Calculated properties

Within r²SCAN+rVV10, PdGe7Te16 in I-4, No. 82 is found to have a volume of 31.7 Å³/atom.

Within r2SCAN meta-GGA, K2CaWO10P2 in C2, No. 5 is found to have a volume of 15.5 Å³/atom.

Within r2SCAN meta-GGA, SnTi2C MAX phase in P63/mmc, No. 194 is found to have a volume of 14.9 Å³/atom.

In6Pt4Ca in P-6m2, No. 187 was studied in r2SCAN meta-GGA, where its volume equals 20.8 Å³/atom.

NaRh6B4 in P6/mmm was studied in r2SCAN meta-GGA, where its volume equals 13.7 Å³/atom.

VAl20Y11O48 in F222, No. 22 was studied in r2SCAN meta-GGA, where its volume equals 10.7 Å³/atom.

Within r²SCAN+rVV10, Y3HfSb5 in P63/mcm is found to have a volume of 25.7 Å³/atom.

Within r2SCAN meta-GGA, Cu18ScSr17P18 in P-3m1, No. 164 is found to have a volume of 20.4 Å³/atom.